Calculated properties

DFT (r2SCAN) predicts that a Zn atom (neighbours O at 1.94, 1.95 and 2.02 Å; H at 1.66 Å; nearest metal Zn at 2.93 Å; 1.66 Å from the defect) at an O vacancy holding two H (charge 0; as two H on metals; the missing O was bonded to 3 In and 1 Zn; nearest metals In at 2.1 Å, In at 2.3 Å, Zn at 2.3 Å, In at 2.4 Å and Zn at 2.9 Å) in InGaZnO4 (amorphous) (remark: not checked against measurements; a learned potential made the glass; includes a lasting rearrangement of the glass; with the core hole its sign may differ) has a Zn 1s BE shift (initial state only) vs. mean Zn BE of the defect-free film of 0.56 eV and a Zn 1s BE shift (initial state only, same atom, defective minus pristine) of 0.55 eV.